* tetragonal NiAl₂ in I4/mmm, (100)-oriented surface, 6.0 Å film: mBEEF (remark: doubtful: it includes the strain energy of another functional's geometry) specific surface energy 1.60 J/m^2
* rhombohedral ScZr₄Se₈ in R-3m: mBEEF DOS near EF (about ±0.4 eV) 0.415 states/eV per atom
* orthorhombic MgSiPAs in I2₁2₁2₁: DFT-PBEsol theoretical bandgap 1.08 eV
* tetragonal InGaAsSb in P-4m2, P_As (next to 4 Ga), 1 in 8: r2SCAN+D3(BJ)-ATM ΔE_sub 0.12 eV